r2SCAN+rVV10 run on GaAgTeSe (space group No. 24), (101) surface plane, terminated by Te over Ga, from the bulk band edges finished: EA = 4.62 eV